Simulation summary

Within ωB97X-D3(BJ), the product complex of the gas-phase protolysis Rh(C2H4)2(acac) + HBr → Rh(C2H4)2Br + Hacac (singlet; Hacac: acetylacetone (enol), acac: acetylacetonate) is found to have a H–O distance (bond formed in the reaction) of 1.00 angstrom and a Mayer bond order of the new H–O bond made by the reaction of 0.90.